Calculated properties

With DFT-r2SCAN, we obtain for Zr3Co2 (C2/m) a Bader volume averaged over Zr sites of 17.0 Å^3 and a Bader volume averaged over Co sites of 19.3 Å^3.
Calculations on CaRhPd₂B (P4/mmm) with DFT-r2SCAN yield a D(EF) of 0.14 per eV per atom.
Calculations on WFe₂Ir (P4/mmm) with DFT-r2SCAN yield an absorptive part of the interband relative permittivity at 0.5 eV of 45, an absorptive part of the interband relative permittivity at 0.75 eV of 50, an absorptive part of the interband relative permittivity at 1 eV of 51, an absorptive part of the interband relative permittivity at 1.25 eV of 44, an absorptive part of the interband relative permittivity at 1.5 eV of 44 and an absorptive part of the interband relative permittivity at 2 eV of 37.
Calculations on Hf₃TiS₈ (R3̄m) with r2SCAN+rVV10 yield a bulk modulus of 28.7 GPa.